1. interstitial O near the a-SiO₂/a-InGaZnO₄ interface, 2.9 Å into the amorphous InGaZnO4 from interface 2, bonded to 2 O + 1 Zn at charge +2, bonded to 1 In + 1 Si + 2 Zn at charge -2: r2SCAN (remark: one site in one model; a metastable level in HSE06; the glass itself may hold the carrier; includes a wider rearrangement of the stack; not converged with the cell's size; an unsure charge correction; its depth differs with its charge; the same calculation in HSE06 missed its lab check) transition level above valence band of amorphous InGaZnO4 (-1/-2) 0.73 eV